Simulation summary

| crystal | space group | system | method | remark | result |
|---|---|---|---|---|---|
| InGaZnO4 (amorphous, low density, 4.75 g/cm³) | - | O atom (neighbours Zn at 1.87 Å (which has 4 O), In at 2.04 Å (5 O), In at 2.10 Å (4 O); 2.84 Å from the defect) at interstitial H (charge -1; as H on metal; nearest metals In at 1.7 Å, Ga at 2.8 Å, Ga at 3.5 Å and Zn at 3.7 Å) | r²SCAN | not checked against measurements; a learned potential made the glass; usually not the lowest form at this charge; without the cell's charged background, about 0.2 eV higher per unit of positive charge; with the core hole its sign may differ | O 1s binding energy shift in the initial-state approximation, relative to the O mean in the pristine film -0.92 eV; initial-state chemical shift of the O 1s XPS binding energy from the same atom's defect-free value -1.15 eV |
| Br/Mo3Si(110) adlayer system with atomic Br on the Si termination | - | slab area 1.35 × 10⁻¹⁴ cm² per cell | rev-vdW-DF2 | - | Φ(θ = 5.9 nm⁻²) 5.07 eV; Δq_Bader per adsorbate (mean, negative for electron gain) at 5.9 nm⁻² -0.51 e; Φ(θ = 7.4 nm⁻²) 5.41 eV; Δq_Bader per adsorbate (mean, negative for electron gain) at 7.4 nm⁻² -0.51 e; Φ(θ = 8.9 nm⁻²) 5.50 eV; Δq_Bader per adsorbate (mean, negative for electron gain) at 8.9 nm⁻² -0.49 e |
| rutile GeO2 | P42/mnm | H–vacancy complex (H(i)–V(Ge)), charge-state-specific ground-state geometry | HSE | not checked against measurements | relaxation volume in charge state -2 with the Fermi level at the valence band maximum 6.4 Å3; relaxation volume for q = -2, EF at the CBM -10.5 Å3 |
| organosilicate glass (SiCOH) with two methyl groups to three Si (modelled as Si27C18O45H54) | - | reaction Si-CH3 + HF → Si-F + CH4 of one molecule with one Si-CH3 bond, at one 1.84 Å bond picked for a low product, with the attacked Si bonded to 3 O and 1 C, and the leaving C to 3 H and 1 Si at angles of 107°, 112° and 113° to the bond | r²SCAN+rVV10 | this method missed its lab check on reaction energies; the glass is a bond-switching model | reaction free energy (25 °C, 1 bar of each gas, by-product in the gas phase) -1.73 eV; reaction free energy (400 °C, 1 bar of each gas, by-product in the gas phase) -1.73 eV; reaction free energy (900 °C, 1 bar of each gas, by-product in the gas phase) -1.70 eV |
| amorphous SiO2 surface bearing 4.1 OH groups per nm² | - | reaction O-H* + HfCl4 → O-HfCl3* + HCl at a full inhibitor layer of CF3COOH (bound by CF3COOH + OH* → C2O2F3* + H2O; 3.4 per nm²), surface cell area 1.45 nm², p = 10 Pa | transition-state theory on rev-vdW-DF2//r²SCAN+rVV10 | not checked against measurements; one patch of a glass that a learned potential made; the slab has a lower form; with estimated vibrations | activation energy for reaction out of the adsorbed state from the Arrhenius equation at 250 °C 1.33 eV; log10 of the forward rate constant from the adsorbed state (s⁻¹) at 250 °C 0.3; log10 of the backward rate constant (s⁻¹) at 250 °C 12.6; log10 of the reactive uptake coefficient at 250 °C -12.9 |
| HBr adsorbed on the clean, buckled-dimer Si(100)-p(2×2) surface | - | coverage 0.85 per nm², reacted: split into Br (on Si) and H (on Si), 1 Br-H bond opened | r²SCAN+rVV10 | - | change in nonlocal dispersion energy on adsorption -0.12 eV |
| the reaction SiH3Br* → SiH2Br* + H* on Mo(110) | - | - | optB88-vdW//rev-vdW-DF2 | not checked against measurements | reaction energy with each species adsorbed separately -0.42 eV |
| otherwise H-terminated 4H-SiC(000-1) | - | reaction Al(CH3)3(g) → Al(CH3)2* + CH3* (dissociative adsorption) at two neighbouring top atoms (bare C and bare C), slab model with a 0.98 nm² lateral cell | RPBE//r²SCAN+rVV10 | not checked against measurements | ΔE_ads before reaction (negative if bound) -0.03 eV; reaction energy with the separated reactants as the zero of energy, to the product -2.92 eV |
| amorphous In-Ga-Zn oxide (In:Ga:Zn = 1:1:4) | - | Zn atom (bonded to 4 O at 1.95 to 1.99 Å) (the lower in coupling of 2 such), defect-free, quenched sample 1 | HSE06 on r²SCAN geometries | such values missed their lab check; a learned potential made the glass; the sign means little, as η is near 1 | ⁶⁷Zn quadrupole coupling C_Q (eQV_zz/h) -5.1 MHz |
| monolayer MoS2, with one top S in 16 missing | - | etch step F2(g) → F (on 1 S) + F (on 3 Mo) (F2 breaking its F-F bond), 1.40 nm² cell | RPBE//r²SCAN+rVV10 | not checked against measurements | product energy minus the sum of the isolated reactant energies -3.78 eV |
| SiH2Cl2* on Si-terminated HfSi(210) (cell axes b < c < a) | - | - | rev-vdW-DF2 | this method missed its lab check | surface binding energy of the adsorbate, Eb (negative if bound) -1.74 eV; formation energy E_f with respect to gaseous HCl, SiH4 and H2 -3.33 eV |
| oxidative attack of aqueous peroxyacetic acid on the Si–Ge bond of the Si(OSiH3)(GeH3)2-GeH3 cluster used to model SiGe below its native oxide | - | alternative path (not the lowest found) via multi-step oxidation, 3 extra explicit waters, 1 M etchant | LC-ωPBE-D3(BJ)/SMD//B3LYP-D4 | this method missed its lab check; ωB97M-V's barriers for Ge and SiGe are far above those from measured etch rates | Δ‡G at 25 °C (greatest increase from the reactants or any preceding local minimum) 115.5 kJ/mol |